DFT results

## Sr2Mg2SiGe (P4mm)
PET-MAD-S 1.6 (machine-learned potential) results
remark: without LO-TO splitting
highest optical phonon frequency at Γ: 296 cm^-1

## monoclinic Pd1 Sn3 Sr2 (No. 8)
MACE-MPA-0 (machine-learned potential) results
remark: without LO-TO splitting
highest optical phonon frequency at Γ: 141 cm^-1